Task: estimate the HSE06 result for a Si atom (bonded to 4 O at 1.59 to 1.63 Å; 3.4 Å from the defect's centre; 2.5 Å into the amorphous SiO2 from the interface) at interstitial H (charge -1; 0.1 Å into the Si from the interface) in a stack of SiO2 on Si(110) (remark: one small model of the interface).
Answer: silicon partial atomic charge (IAO scheme, ground state) 1.81 e